Calculated properties

orthorhombic MnFe₆Co₅ in Cmmm, dilute Ti solute by r2SCAN meta-GGA → enthalpy of solution of Ti -0.74 eV, solution energy of Ti at the solubility limit -0.17 eV, V(cell with one Ti solute) − V(pristine cell) 2.1 Å³